First-principles data

In-Ga-Zn oxide (amorphous, 3:2:1 metal atomic ratio), O atom (neighbours Ga at 1.86 Å (which has 5 O), Ga at 1.90 Å (5 O), In at 2.27 Å (6 O)), sample 8, generated by quenching, no defect introduced / LAK ΔSCF on r2SCAN geometries (remark: not checked against measurements; a learned potential made the glass) / core-level O 1s binding-energy shift (relative to its element's mean in the defect-free film) -0.50 eV
bilayer of a-Hf₀.₅Zr₀.₅O₂ on top of a-SiO₂, O atom (bonded to 2 Hf at 2.04 to 2.21 Å and 1 Zr at 2.06 Å; 5.1 Å from the defect's centre; 2.8 Å into the amorphous Hf0.5Zr0.5O2 from the interface) at an O vacancy (charge -2; 5.6 Å into the amorphous Hf0.5Zr0.5O2 from the interface) in a stack / r2SCAN ΔSCF on HSE06 geometries (remark: atoms' shifts narrowly missed their lab check; one small model of the interface; includes a wider rearrangement of the stack) / core-level O 1s binding-energy shift (relative to the mean line inside the amorphous Hf0.5Zr0.5O2 without the defect) -0.41 eV
cubic yttrium(III) oxide, silicon-silicon pair (SiY–SiY), charge +2, on the Y site with 6 O at 2.25 to 2.33 Å, atom: O with 1 Si at 1.66 Å and 2 Y at 2.30 to 2.32 Å, 1.7 Å from the defect / PBEsol ΔSCF on r2SCAN geometries (remark: such values missed their lab check) / core-level O 1s binding-energy shift (relative to the perfect crystal) 1.10 eV
bare monoclinic HfO2(001), O atom (in C6H15O3Si; bonded to C and Si, and to Hf of the surface; O-C 1.49 Å, O-Si 1.70 Å, O-surface Hf 2.26 Å) of reacted Si(OEt)4 (split into C6H15O3Si (on Hf and O) and C2H5O (on Hf)), coverage 0.95 per nm² / r2SCAN ΔSCF on r2SCAN+rVV10 geometries (remark: not checked against measurements; the surface is metastable, as it has a lower form; other products may be lower) / core-level O 1s binding-energy shift (relative to O bonded to C and Si in gaseous Si(OEt)4) 1.89 eV / initial-state part of the O 1s shift (relative to O bonded to C and Si in gaseous Si(OEt)4) 3.39 eV / final-state (screening) part of the O 1s shift (relative to O bonded to C and Si in gaseous Si(OEt)4) -1.50 eV
amorphous gallium-zinc oxide (5:1 Ga:Zn), O atom (neighbours Ga at 1.83 Å (which has 5 O), Ga at 1.90 Å (4 O), Zn at 1.99 Å (4 O); 1.79 Å from the defect) at an O vacancy with one H 3.9 Å away (charge -1; as H on metal; the missing O was bonded to 2 Ga and 2 Zn; the metals nearest to the vacant site are Ga at 1.4 Å, Ga at 1.7 Å, Ga at 2.1 Å, Ga at 3.0 Å and Ga at 3.6 Å) / HSE06 ΔSCF on r2SCAN geometries (remark: not checked against measurements; a learned potential made the glass; metals trap two of the electrons; without the cell's charged background, about 0.2 eV higher per unit of positive charge) / core-level O 1s binding-energy shift (relative to its element's mean in the defect-free film) -1.18 eV
amorphous HfO₂/monolayer WS₂ stack, O atom (bonded to 4 Hf at 2.07 to 2.34 Å; 2.4 Å from the defect's centre; 6.1 Å into the amorphous HfO2 from the other interface) at an O vacancy (charge 0; 6.2 Å into the amorphous HfO2 from the interface) in a stack / PBEsol ΔSCF on HSE06+D3(BJ) geometries (remark: atoms' shifts narrowly missed their lab check; one small model of the interface) / core-level O 1s binding-energy shift (relative to the mean line inside the amorphous HfO2 without the defect) 0.29 eV / initial-state part of the O 1s shift (relative to the mean line inside the amorphous HfO2 without the defect) 0.39 eV / final-state (screening) part of the O 1s shift (relative to the mean line inside the amorphous HfO2 without the defect) -0.10 eV
nitrided SiO2 on 4H-SiC(11-20), O atom (bonded to 2 Si at 1.59 to 1.74 Å with an angle of 128°; 2.2 Å from the defect's centre; 4.0 Å into the amorphous SiO2 from the interface) at interstitial H (charge -1; 3.5 Å into the amorphous SiO2 from the interface) in a stack / r2SCAN ΔSCF on HSE06 geometries (remark: atoms' shifts narrowly missed their lab check; one small model of the interface) / core-level O 1s binding-energy shift (relative to the same atom without the defect) -2.42 eV
bilayer of a-Al₂O₃ on top of a-InGaZnO₄, O atom (bonded to 2 Al at 1.76 to 1.82 Å and 1 Ga at 1.96 Å; 0.9 Å into the amorphous Al2O3 from the interface) in a stack / r2SCAN ΔSCF on HSE06 geometries (remark: atoms' shifts narrowly missed their lab check; one small model of the interface) / core-level O 1s binding-energy shift (relative to the mean line inside the amorphous Al2O3) -0.57 eV
rutile germanium oxide (P4₂/mnm, No. 136), silicon-aluminum pair (SiGe–AlGe), charge -1, atom: O with 1 Si at 1.76 Å, 1 Ge at 1.88 Å and 1 Al at 1.89 Å, 1.8 Å from the defect / PBEsol ΔSCF on r2SCAN geometries (remark: such values missed their lab check) / core-level O 1s binding-energy shift (relative to the perfect crystal) -0.60 eV
monoclinic-phase (001) HfO₂ on top of a-SiO₂, O atom (bonded to 2 Si at 1.57 to 1.76 Å with an angle of 133°; 2.3 Å from the defect's centre; 5.0 Å into the amorphous SiO2 from the interface) at interstitial H (charge -1; 4.7 Å into the amorphous SiO2 from the interface) in a stack / PBEsol ΔSCF on HSE06 geometries (remark: atoms' shifts narrowly missed their lab check; one small model of the interface; includes this model's interface dipole) / core-level O 1s binding-energy shift (relative to the mean line inside the monoclinic HfO2 without the defect) -0.83 eV / initial-state part of the O 1s shift (relative to the mean line inside the monoclinic HfO2 without the defect) -2.27 eV / final-state (screening) part of the O 1s shift (relative to the mean line inside the monoclinic HfO2 without the defect) 1.44 eV